Computed values

Compound  System  Method  Remark  O 1s BE shift vs. mean O BE of the defect-free film [eV]
InGaZnO4 quenched into the amorphous state at 270 K ps⁻¹  O atom (neighbours Ga at 1.84 Å (which has 4 O), In at 2.10 Å (5 O), In at 2.13 Å (6 O)), no defects, quench #8  HSE06 ΔSCF on r²SCAN geometries  not checked against measurements; a learned potential made the glass  0.29